Br5 Hf1 I1 Rb2 [I4mm], +0.75% shear deformation between [110] and [001]
functional: r2SCAN0
computed lowest direct band-gap energy E_dir: 4.729 eV

N3 P1 Zn2 [Cmc21], -1% axial strain in the [100] direction
functional: DD-RSH-CAM
computed lowest direct band-gap energy E_dir: 5.803 eV

K1 Mg1 O4 V1 [Cmcm]
functional: Hartree-Fock
computed lowest direct band-gap energy E_dir: 13.85 eV

As1 Rh1 Zr1 [F-43m]
functional: HLE17
computed lowest direct band-gap energy E_dir: 1.483 eV

Al1 Bi3 S6 [R3m], at the lattice parameters of Bi3AlSe6
functional: HSE06+D3(BJ)
computed lowest direct band-gap energy E_dir: 1.698 eV

C1 Ge3 Si6 Sn2 [C2], +1.6% equibiaxial strain in (001), other strain components zero
functional: HISS
computed lowest direct band-gap energy E_dir: 0.735 eV
energy difference ΔE with respect to the unstrained lattice: 7.371 meV atom⁻¹
avg. in-plane stress (+ = tension): 3.516 GPa

Al2 N4 Sc1 Y1 [R3m], biaxial ε∥ = -1.6%, (10-10) plane
functional: r2SCAN
computed lowest direct band-gap energy E_dir: 1.595 eV

Al3 As2 Ga1 P2 [Amm2], at 4 gigapascals
functional: HSE06
computed lowest direct band-gap energy E_dir: 2.089 eV